At the PBEsol ΔSCF on r2SCAN+rVV10 geometries level, a surface N atom (bonded to H and 2 Si; 0.3 Å below the adsorbate-free surface's top heavy atom) beside reacted H2O (split into OH (on Si) and H (on N)) on bare β-Si3N4(0001) (coverage 0.67 per nm²) (remark: its lab check passed, but had no case like this; the surface is metastable, as it has a lower form; other products may be lower) shows a N 1s core-electron binding energy (CEBE) from the adsorbate-free substrate's vacuum level on a scale anchored to one measured line of 403.51 eV and a N 1s binding energy shift relative to the substrate peak of 0.70 eV. At the HISS + transition-state theory with a kT/h prefactor level, an As dangling bond (backed by one As, one Ga and one In) near the interface of Al2O3 on As-terminated In0.5Ga0.5As(001) (1.3 Å into the In0.5Ga0.5As from interface 1, the upper As-terminated (001) face of In0.5Ga0.5As against Al2O3, total charge 0, reaction: As-H + HF → As-F + H2) (remark: one path at one site in one model; an end point may not be fully relaxed; more than one step, with one saddle converged; not checked against measurements) shows a log10 of the ZPE-corrected reverse rate constant in s⁻¹ at 125 °C of -3.2 and a log10 of the ZPE-corrected reverse rate constant in s⁻¹ at 400 °C of 3.6. According to r2SCAN + harmonic transition-state theory, an As dangling bond (backed by two Ga and one As) near the interface of Al2O3 on As-terminated GaAs(001) (1.2 Å into the GaAs from interface 1, the upper As-terminated (001) face of GaAs against Al2O3, total charge +1, reaction: As-H + H in a bond of the channel → bare As + H2) (remark: one path at one site in one model; a route with other bond changes is lower; the bonds that change differ from those named; only H's modes are counted; no tunnelling; not checked against measurements) has a kf,H/kf,D at 125 °C of 2.4, a kf,H/kf,D at 400 °C of 1.8, a ratio of reverse rate constants for H and D, kr(H)/kr(D), at 125 °C of 3.4 and a ratio of reverse rate constants for H and D, kr(H)/kr(D), at 400 °C of 2.3. According to LDA on r2SCAN+rVV10 geometries, a freestanding TiO₂ thin film with (100) surfaces and 5 cation layers derived from the orthorhombic α-PbO₂-type structure (Pbcn) (indexed on a 4.5 × 5.5 × 4.9 Å cell, bare) (remark: not checked against measurements) has a surface energy γ (mean of both faces) of 1.51 J/m2 and an unsigned vacuum potential jump ΔV_vac between opposite faces of 0.00 eV. According to ωB97M-V/SMD//B3LYP-D4 with no outer waters, [Al(H₂P₂O₇)(H₂O)₅]⁺ dissolved in water (octahedral, singlet, ligand bound by 1 phosphoryl O, protonated at phosphoryl O ×2; ligand, in any protonation state: pyrophosphate) has a HOMO energy of -10.797 eV, an E(LUMO) (may correspond to a diffuse state) of 0.374 eV, a continuum solvation free energy ΔG_solv of -544.6 kJ/mol and a total dipole moment (COM origin) of 29.79 D. According to HSE06, interstitial oxygen in an m-HfO₂(001) stack contacted on both sides by TiN(111) electrodes (7.2 Å from the electrode's outer plane at interface 1, in the monoclinic HfO2, 6.3×10¹³ per cm²) (remark: one site in one model; the defect moves or rebonds away from this site; includes a wider rearrangement of the stack; far spins add noise; only one void was searched; not checked against measurements) has a defect formation energy, EF set by the metal electrode, μ from the total energy of the O₂ molecule of -4.74 eV. At the RPBE//rev-vdW-DF2 level, SiClI on the Si-terminated (111) surface of C54-phase TiSi₂ (remark: the same calculation in rev-vdW-DF2 missed its lab check; some starts fell apart, so it may be short-lived) shows a formation energy w.r.t. HCl(g) + SiH₄(g) + HI(g) + H₂(g) of -1.36 eV. According to r2SCAN+rVV10, Ti-site-substituted CaTiO₃ in the perovskite structure (2 Zr per 8 f.u.) (one quasi-random cell, stress-free, space group P21, pseudocubic axes a ≤ b ≤ c) (remark: this method missed its lab check; functionals give different space groups) has a soft TO mode frequency for E ∥ a of 46 cm⁻¹, a soft-mode frequency along the b axis of 104 cm⁻¹, a soft-mode frequency along the c axis of 114 cm⁻¹, a fractional soft-mode contribution to ε_ion along a of 0.94, a relative contribution of the soft mode to the lattice dielectric constant along b of 0.44 and a fraction of the c-axis ionic permittivity due to the soft mode of 0.39. According to optB88-vdW//rev-vdW-DF2, HCOOH* dissociation into HCO* and OH* on Rh(111) with 6.0 preadsorbed CO per nm² (1.01 nm² cell) (remark: the same calculation in rev-vdW-DF2 missed its lab check on clean surfaces' barriers; the barrier may be too high, as the path starts above the reactants' lowest state; the clean surface's value is doubtful) has a TS energy shift, covered minus clean surface, gas-referenced of -0.06 eV. According to ωB97M-V/SMD//B3LYP-D4 with no outer waters, [Au(C₃H₄N₂)(H₂O)]⁺ dissolved in water (linear, singlet, ligand bound by 1 ring N, protonated at ring N; ligand, in any protonation state: pyrazole) has an Au IAO atomic charge of 0.55 e, an intrinsic atomic orbital charge on the pyrazole ligand of 0.27 e, an OH2 ligand group charge from intrinsic atomic orbital analysis of 0.18 e and a most positive IAO partial charge among the hydrogen atoms of 0.455 e. According to ωB97M-V//ωB97X-D3(BJ), RuHF₂⁻(g) → RuF₂⁻(g) + H(g) (remark: not checked against measurements) has a dissociation energy D_0 of 2.32 eV. According to DD-PBE0, oxygen interstitial (O_i) in a-In-Ga-Zn-O with In:Ga:Zn = 2:1:3 (mean over sites, Fermi level at the conduction band minimum, against ½O2) (remark: a learned potential made the glass; not checked against measurements, and a related check on crystals missed) has an energy required to form the defect in charge state 0 of 0.77 eV and an energy required to form the defect in charge state -2 of -1.37 eV.